First-principles data

1. tetragonal AgIn5Te4Se4 in P-42m: r2SCAN+rVV10 mass density 5.65 g cm⁻³, decomposition energy (negative if stable) 11 meV per atom, atomization energy per atom 3.16 eV atom⁻¹